Simulation summary

[HSE06] diamond cubic Si (space group Fd-3m), Ga on Si's site next to interstitial Mn, charge +1, spin 5/2, about C3v symmetry, nucleus: Si with 3 Si at 2.35 to 2.40 Å, 1 Ga at 2.49 Å and 1 Mn at 2.71 Å, 2.71 Å from the atom with the most spin, mean of 3 alike: N↑ − N↓ in the atom's Voronoi cell = 0.053 electrons, integrated s spin density inside the atomic PAW sphere = 0.003 electrons, PAW-sphere p spin population of the atom = 0.018 electrons, integrated d spin density inside the atomic PAW sphere = 0.001 electrons
[r2SCAN on HSE06 geometries] low quartz (SiO2), substitutional Hg on the Si site, charge +1, spin 3/2, about C1 symmetry, nucleus: Hg with 2 O at 1.93 to 1.98 Å, part of the defect, 2.49 Å from the atom with the most spin (remark: a lower, rearranged state exists; the ground state is unsure): N↑ − N↓ in the atom's Voronoi cell = 0.113 electrons